Calculated properties

At the ωB97M-V/SMD//B3LYP-D4 with no outer waters level, [In(C6H5N3)2(H2O)4]³⁺ dissolved in water (octahedral, singlet, ligand bound by 2 ring N, protonated at ring N ×2; ligand, in any protonation state: benzotriazole) shows a Wiberg index of the bond between indium and the ligand's endocyclic nitrogen of 0.39 and a Wiberg bond index for In–O(aqua) of 0.31.